{"compound": "Sn5SSe4", "space_group": "I4/mmm", "method": "PET-MAD-S 1.6 (machine-learned potential)", "heat of formation [eV per atom]": -0.41}